Computed values

Q: What does r²SCAN+rVV10 give for a wurtzite-phase AlN(0001) layer between two silver (001) contacts held at the same potential (8 cation planes thick, fcc Ag strained to fit the film, abrupt single-domain model, at the interface that the polarization points toward) (remark: not checked against measurements; the electrode is strained by up to 7.0%; an electrode reconstructed)?
A: The areal density of contacts from the film's Al to the electrode's Ag is 29.2 per nm², the shortest length of contacts from the film's Al to the electrode's Ag is 2.66 Å and the mean length of contacts from the film's Al to the electrode's Ag is 2.89 Å.